First-principles data

Task: estimate the DD-PBE0 on HSE06 geometries result for a Ta-on-Hf substitution paired with the H interstitial in HZO [No. 7] (ferroelectric orthorhombic phase with alternating (001) planes of Hf and Zr, q = +1, S = 1/2, near-C1 symmetry) (remark: this charge is never the stable one).
Answer: summed spin population Σρ(H) 0.02 electrons, summed spin population Σρ(Hf) 0.02 electrons, summed spin population Σρ(O) 0.22 electrons, summed spin population Σρ(Ta) 0.67 electrons and summed spin population Σρ(Zr) 0.07 electrons